Compound, System, Functional, Remark, "log10 of net reaction events per site per second at 150 °C, disregarding competing reactions", "log10 of net reaction events per site per second at 250 °C, disregarding competing reactions", "log10 of net reaction events per site per second at 350 °C, disregarding competing reactions"
"SiOCH model surface of methylated a-SiO2 (2.8 Si-CH3/nm², 1.4 OH/nm²)", "reaction Ru(tmm)(CO)3 → Ru(tmm)(CO)2* + CO (Ru(tmm)(CO)3 = tricarbonyl(trimethylenemethane)ruthenium) at a full inhibitor layer of butyl(dimethylamino)dimethylsilane (bound by SiMe2(nBu)(NMe2) + H* → SiC6H15* + C2H7N; 0.7 per nm²), 1.45 nm² periodic slab, gas held at 10 Pa", transition-state theory on r2SCAN+rVV10, "not checked against measurements; from a constrained structure, not a true saddle; one patch of a glass that a learned potential made; the slab may have a lower form; with estimated vibrations", -18.7, -15.1, -12.7